Compound, Space group, System, Method, Remark, A_iso(¹¹⁵In) [MHz], ¹¹⁵In anisotropic HF coupling A_aniso (A∥ = A_iso + 2A_aniso) [MHz]
bixbyite In2O3, Ia-3, "Ga on In's site next to Ga on In's site, charge +1, spin 1/2, on the In site with 6 O at a mean 2.18 Å and the In site with 6 O at a mean 2.19 Å, about C1 symmetry, nucleus: In with 6 O at 2.12 to 2.31 Å, 2.31 Å from the atom with the most spin", r2SCAN on HSE06 geometries, the isotropic part lacks core polarization, -48.4, -2.31